| formula | space group | case | functional | remark | result |
|---|---|---|---|---|---|
| monoclinic CaGe$_4$O$_9$ | C2 | - | r2SCAN | - | mean atomic volume 12 Å³/atom |
| monoclinic BiGaSb$_2$Se$_6$ | Cm | nanosheet, 3 layers thick | HSE06 | doubtful | E$_{vac}$ − E$_{VBM}$ 5.9 eV |
| BeCN2 | I-42d | Zn substituting for Be, 1 in 12 | HISS | - | calculated maximum gap around the Fermi energy 6.341 eV; calculated occupied-unoccupied gap 6.341 eV |
| SrMgAgAl2 | Imm2 | (010) surface, 6.8 Å film | HSE06 | - | WF 3.5 eV |
| SnS2 | I-42d | (110) surface, 6.1 Å film | sX-LDA | doubtful: it includes the strain energy of another functional's geometry | specific surface energy 0.4 J/m2 |
| LiNO3 | C2/c | - | r2SCAN | - | cell parameter a 8.077 Å; cell parameter along the b axis 4.667 Å; unit cell dimension c 5.635 Å |
| hexagonal molybdenum mononitride (MoN) | P6$_3$/mmc | Ge at the Mo position (Ge$_{\mathrm{Mo}}$) (site 1 of 2), 1-in-16 replacement | r²SCAN+SOC | - | density of states N(E) averaged over approximately E$_F$ ± 0.4 eV 0.388 states/eV per atom |
| triclinic BaCdPbSrTe$_4$ | P-1 | - | PBEsol | doubtful | electron effective mass 0.22 m_0 |
| rhombohedral GaRh$_4$Sc$_3$ | R-3m | - | PBEsol | doubtful: the average over energy may be far from the value at the Fermi level itself, and can even change the other way | density of states N(E) averaged over approximately E$_F$ ± 0.4 eV 0.329 states/eV per atom |
| cubic IrPdSi | F-43m | neutral H in an interstitial position (H$_{\mathrm{i}}$), supercell size: 48 atoms, reference: pure elements | r2SCAN | - | formation energy 0.6 eV |
| orthorhombic BaBr$_5$PSr$_3$ | Imm2 | - | PBEsol | - | E$_f$ -2.0 eV/atom |
| (11-20) rhombohedral ordered Mg$_{0.5}$Cd$_{0.5}$Se$_{0.75}$Te$_{0.25}$ surface | R3m | film thickness 8.7 Å | HSE06 | - | calculated E$_g$ (direct) 2.542 eV |
| orthorhombic Ag$_7$Au$_5$ | Pmm2 | neutral Ag vacancy (V$_{\mathrm{Ag}}$) (site 4 of 5), 36-atom supercell, Ag-rich conditions | LDA | doubtful: it includes the strain energy of another functional's geometry | formation energy 1.5 eV |
| scheelite-type barium tungstate | I4$_1$/a | Cs at the Ba position (Cs$_{\mathrm{Ba}}$), 1-in-4 replacement | RS-DDH | - | net μ$_{spin}$ per cell 1 μB; max. atomic spin moment m$_s$ 0.326 μB |
| tetragonal Pt$_2$Ru | I4/mmm | - | EV93 | - | density of states N(E) averaged over approximately E$_F$ ± 0.4 eV 1.370 states/eV per atom |
| monoclinic BrClHNa | Cm | - | LDA | - | direction-averaged hole mass m$_h$ (harmonic mean) 1.750 m_0 |
| Cd5ZnS3Se3 | R3 | - | r2SCAN | - | cell parameter a 7.242 Å; unit cell dimension c 20.57 Å |
| (0001) rhombohedral Co$_3$Nb surface | R-3m | film thickness 8.2 Å | PBEsol | - | mean nearest-neighbour (NN) spacing 2.468 Å; slab thickness between the outermost nuclei 6.128 Å; shortest interatomic contact 2.448 Å |
| (100) orthorhombic I$_3$K$_2$Rb surface | Immm | film thickness 10.0 Å | PBEsol | - | electron affinity χ 1.9 eV |
| tetragonal ytterbium nickel borocarbide (YbNi$_2$B$_2$C) | I4/mmm | P at the C position (P$_{\mathrm{C}}$), 1-in-5 replacement | r2SCAN | doubtful | density of states N(E) averaged over approximately E$_F$ ± 0.4 eV 1.540 states/eV per atom |
| monoclinic silver metaborate (AgBO$_2$) | C2/c | (001) surface plane, film thickness 11.4 Å | r2SCAN | - | electron affinity χ 4.4 eV |
| triclinic Ag$_4$Al$_5$ | P-1 | Li at the Ag position (Li$_{\mathrm{Ag}}$) (site 1 of 2), 1-in-16 replacement | PET-MAD-S 1.6 (machine-learned potential) | - | substitution energy E$_{sub}$ -0.4 eV |
| (110) tetragonal AgRh$_2$Si surface | P4/mmm | film thickness 4.0 Å | r²SCAN+SOC | doubtful: it includes the strain energy of another functional's geometry | specific surface energy 1.7 J/m2 |
| cubic MnMo$_3$V$_4$ | Im-3m | - | PBEsol | - | density of states N(E) averaged over approximately E$_F$ ± 0.4 eV 0.692 states/eV per atom; mixing enthalpy with respect to Pm-3m VMo and Pm-3m VMn 37.00 meV per atom |